DFT results

Within ωB97M-V/SMD//B3LYP-D4, the second intermediate in the aqueous cleavage of the Si-N bond of SiF2-NH in the ring SiF2NH(SiH2NH) (a cluster model of silicon nitride) by HF2⁻ (3 further explicit waters, etchant at 1 mol/L, associative path; at this point: adduct) is found to have a WBI(Si–N_leaving) of 0.79, an IAO partial charge of the central Si of 1.96 e and an IAO charge on the leaving N of -1.19 e.
the third transition state for Si–N bond cleavage by aqueous H2PO4⁻ in the silicon nitride cluster model Si(NHSiH3)2(NH2)-NH2 (3 further explicit waters, etchant at 1 mol/L, associative path; at this point: Si-N breaks) was studied in ωB97M-V/SMD//B3LYP-D4, where its WBI(Si–N_leaving) equals 0.14, its IAO partial charge of the central Si equals 1.79 e and its IAO charge on the leaving N equals -0.82 e.
Within ωB97M-V/SMD//B3LYP-D4, the fourth transition state in the aqueous cleavage of the Si-N bond of SiF3-NHSi(NH2)3 (a cluster model of silicon nitride) by acid hydrolysis with H3O⁺ (3 further explicit waters, etchant at 1 mol/L, associative path; at this point: Si-N breaks) is found to have a WBI(Si–N_leaving) of 0.26, an IAO partial charge of the central Si of 2.04 e and an IAO charge on the leaving N of -0.98 e.
the second intermediate species in Si–N bond rupture through attack of OH⁻ on SiF3-NHSiH3 (a molecular model of silicon nitride) in aqueous medium (2 further explicit waters, etchant at 1 mol/L, associative path; at this point: adduct) was studied in ωB97M-V/SMD//B3LYP-D4, where its WBI(Si–N_leaving) equals 0.41, its IAO partial charge of the central Si equals 1.99 e, its IAO charge on the leaving N equals -0.97 e and its Si–O Wiberg index for the newly created bond equals 0.83.